DD-PBE0 on HSE06 geometries run on monoclinic ZrO2 in P21/c, Ba on Zr's site, charge -1, spin 1/2, about C1 symmetry (remark: this charge is never the stable one) finished: net spin on all the Ba atoms = 0.02 electrons, net spin on all the O atoms = 1.00 electrons, net spin on all the Zr atoms = -0.03 electrons